Calculated properties

formula, symmetry, system, functional, remark, substitutional energy [eV]
aluminium monoxycarbide, "R-3m, no. 166", "Sn_Al (next to 6 C), site fraction 1/16", HSE06, doubtful: it includes the strain energy of another functional's geometry, 5.21